Calculated properties

At the DFT-PBEsol level, tetragonal NdSbTe (001) (space group P4/nmm) (9.2 Å film) (remark: doubtful) shows a surface energy per unit area of 0.42 J/m^2.
At the PET-OMAD-S (machine-learned potential) level, Hf2SiGe (space group P4/mmm) shows a V/N of 18.9 Å³/atom.
According to hybrid DFT (HSE06), the (100) surface of Sc3SnO (space group P4/mbm) (12.3 Å film) has an electron work function of 2.67 eV.
At the r2SCAN+rVV10 level, a substitutional Pd impurity at the Pt site in tetragonal Pt2NiAl3 (space group P-4m2) (1 in 8) (remark: doubtful: it includes the strain energy of another functional's geometry) shows a substitution energy E_sub of 0.90 eV.
At the hybrid DFT (HSE06) level, rhombohedral LuTlPo2 (11-20) (space group R-3m) (13.2 Å film) shows an E_vac − E_CBM of 3.10 eV.
According to hybrid DFT (HSE06), tetragonal Sr2Sc2Bi2S (100) (space group I4/mmm) (12.2 Å film) has an electron work function of 2.89 eV.
According to vdW-DF2, monoclinic Mg6Si2SO (space group C2/m) (remark: doubtful: it relaxed to a cell whose proportions differ from the given one's by over 8%) has a V/N of 19.5 Å³/atom.
At the DFT (r2SCAN) level, a neutral Hf monovacancy in cubic HfTiMoNi (space group F-43m) (32-atom cell) shows an average outward breathing displacement of the defect's nearest neighbours of -0.081 Å and a maximum host-atom displacement of 0.189 Å.